Calculated properties

Formula; Symmetry; Case; Theory; Remark; Result
Si(100)-(2×1), with one H on each dimer atom; -; "band of the rock of CH3 bonded to C (mixed with the C-C stretch of CH3 bonded to C; N-C stretch of CH3 bonded to N; the 3rd highest in wavenumber of 4 such; one mode per cell) at the reacting site after the step Si-H* + Hf(NEtMe)4 → Si-Hf(NEtMe)3* + HNEtMe, 1.2 nm² cell"; PBEsol; the product may have lower forms; ω_harm 993 cm⁻¹
HfO2(-111) (monoclinic, clean surface); -; "band of the rock of CH3 bonded to N (the 2nd highest in wavenumber of 3 such; 3 modes per cell) at the reacting site after the step SiMe3(NMe2) → SiMe3* + NMe2*, 1.3 nm² cell"; PBEsol; "such values missed their lab check in r2SCAN+rVV10; the product may have lower forms"; ω_harm (intensity-weighted mean) 1097 cm⁻¹
H-terminated Ge(100)-(2×1) (one H per dimer atom); -; band of the Ge-H stretch of GeH bonded to three Ge (one mode per cell) at the reacting site before the step Ge-H* + SiMe3(NMe2) → Ge-SiMe3* + HNMe2, 1.3 nm² cell; r2SCAN+rVV10; -; "ω_harm 2057 cm⁻¹; band position with Morse anharmonic correction 1976 cm⁻¹; harmonic wavenumber with deuterium substituted for hydrogen 1464 cm⁻¹"
amorphous Si3N4 with 4.3 NH2 and 4.3 NH per nm²; -; "band of the bend of NH bonded to two Si (the 3rd highest in wavenumber of 3 such; one mode per cell), 1.2 nm² cell"; rev-vdW-DF2; "such values missed their lab check in r2SCAN+rVV10; one small patch, and a learned potential made the glass"; ω_harm 960 cm⁻¹
β-Ga2O3; C2/m; C on O's site, charge -1, at a 3-fold site of O, Cs symmetry, local vibrational mode: the highest of 2; RPBE at r2SCAN's lattice; its lab check passed, but had no case like this; harmonic vibrational wavenumber 897 cm⁻¹
α-quartz SiO2; P3221; Al on Si's site next to interstitial H, charge 0, C1 symmetry, local vibrational mode: the only one, mainly a stretch of O-H; HSE06 at r2SCAN's lattice; -; harmonic vibrational wavenumber 3583 cm⁻¹
hydroxylated (0001) surface of hexagonal La2O3 with 10.0 OH groups per square nanometer; -; "band of the bend of OH bonded to three La (the highest in wavenumber of 6 such; one mode per cell), 1.2 nm² cell"; PBEsol; "such values missed their lab check in r2SCAN+rVV10; one of several forms of this termination"; ω_harm 1105 cm⁻¹
gaseous GeOCl2⁻; -; doublet, anion of: dichlorooxogermanium; ωB97X-D3(BJ); -; "harmonic vibrational wavenumber (mode 1 of 6, in increasing order) 128 cm⁻¹; harmonic vibrational wavenumber (mode 2 of 6, in increasing order) 185 cm⁻¹; harmonic vibrational wavenumber (mode 3 of 6, in increasing order) 198 cm⁻¹; harmonic vibrational wavenumber (mode 4 of 6, in increasing order) 319 cm⁻¹; harmonic vibrational wavenumber (mode 5 of 6, in increasing order) 327 cm⁻¹; harmonic vibrational wavenumber (mode 6 of 6, in increasing order) 863 cm⁻¹"
clean Ru(0001); -; band of the in-plane vibration of H bonded to three Ru (4 modes per cell) at the reacting site after the step H2 → H* + H* (H2 dissociates at a bond to H), 1.0 nm² cell; r2SCAN+rVV10; "such values missed their lab check in r2SCAN+rVV10; the product may have lower forms"; "ω_harm (intensity-weighted mean) 809 cm⁻¹; harmonic wavenumber with deuterium substituted for hydrogen 572 cm⁻¹"
wurtzite GaN; P63mc; As on N's site next to interstitial H, charge -1, Cs symmetry, local vibrational mode: the highest of 3, mainly a stretch of Ga-H; PBEsol at r2SCAN's lattice; -; harmonic vibrational wavenumber 1792 cm⁻¹
hafnon (hafnium silicate); -; boron atom occupying a silicon lattice site (BSi), charge -1, D2d symmetry, local vibrational mode: the 2nd highest of 3, 2-fold degenerate, in a phonon gap; RPBE at r2SCAN's lattice; its lab check passed, but had no case like this; harmonic vibrational wavenumber 793 cm⁻¹
zinc blende Si0.5Ge0.5; -; silicon interstitial (Si_i), an ordered alloy, charge 0, C1 symmetry, local vibrational mode: the highest of 4; HSE06 at r2SCAN's lattice; -; harmonic vibrational frequency (64-site supercell, single k-point) 490 cm⁻¹
hydroxylated bixbyite-type In2O3(111) (3.4 bridging OH nm⁻²); -; "band of the symmetric Mo-O stretch of O bonded to In and Mo (mixed with the skeletal bend at In bonded to six O; one mode per cell) at the reacting site after the step O-H* + MoO2Cl2 → O-MoO2Cl* + HCl, 1.8 nm² cell"; r2SCAN+rVV10; "such values missed their lab check in r2SCAN+rVV10; the product may have lower forms"; "ω_harm 967 cm⁻¹; harmonic wavenumber with deuterium substituted for hydrogen 967 cm⁻¹"
4H-silicon carbide; -; nitrogen atom occupying a carbon lattice site paired with the oxygen interstitial (N_C–O_i), 4H polytype, charge -1, Cs symmetry, local vibrational mode: the highest of 2 found about its light atoms; RPBE at r2SCAN's lattice; further local modes may be missing; harmonic vibrational wavenumber 1009 cm⁻¹
aluminum nitride; -; hafnium atom occupying an aluminum lattice site paired with a nitrogen interstitial (Hf_Al–N_i), charge -2, Cs symmetry, local vibrational mode: the 3rd highest of 3, mostly of atoms other than the defect's N; PBEsol at r2SCAN's lattice; -; harmonic vibrational frequency (72-site supercell, single k-point) 995 cm⁻¹
gaseous IrH3⁺; -; doublet, cation of: iridium trihydride; ωB97X-D3(BJ); -; "harmonic vibrational wavenumber (mode 1 of 6, in increasing order) 560 cm⁻¹; harmonic vibrational wavenumber (mode 2 of 6, in increasing order) 652 cm⁻¹; harmonic vibrational wavenumber (mode 3 of 6, in increasing order) 928 cm⁻¹; harmonic vibrational wavenumber (mode 4 of 6, in increasing order) 2444 cm⁻¹; harmonic vibrational wavenumber (mode 5 of 6, in increasing order) 2468 cm⁻¹; harmonic vibrational wavenumber (mode 6 of 6, in increasing order) 2482 cm⁻¹"
amorphous Al2O3 with 7.2 OH per nm²; -; "band of the bend of OH bonded to two Al (the 5th highest in wavenumber of 6 such; one mode per cell), 1.1 nm² cell"; rev-vdW-DF2; "such values missed their lab check in r2SCAN+rVV10; one small patch, and a learned potential made the glass"; ω_harm 858 cm⁻¹
zinc-blende GaAs; F-43m; Si on Ga's site next to interstitial H, charge 0, C3v symmetry, local vibrational mode: the 3rd highest of 3, 2-fold degenerate; r²SCAN; -; "harmonic vibrational wavenumber 397 cm⁻¹; harmonic vibrational frequency (64-site supercell, single k-point) 394 cm⁻¹; wavenumber ν̃ in the harmonic approximation (Si-30 replacing Si-28 on the defect's Si site) 387 cm⁻¹"
boron nitride; #216; nitrogen interstitial (N_i), charge -1, D2d symmetry, local vibrational mode: the highest of 2, mainly a stretch of N-N; HSE06 at r2SCAN's lattice; -; harmonic vibrational wavenumber 1701 cm⁻¹
amorphous InGaZnO4 slab bearing 6.9 OH per square nanometer of surface; -; "band of the bend of OH bonded to Ga and In (the 2nd highest in wavenumber of 3 such; one mode per cell), 1.2 nm² cell"; r2SCAN+rVV10; "such values missed their lab check in r2SCAN+rVV10; one small patch, and a learned potential made the glass"; "ω_harm 948 cm⁻¹; harmonic wavenumber with deuterium substituted for hydrogen 714 cm⁻¹"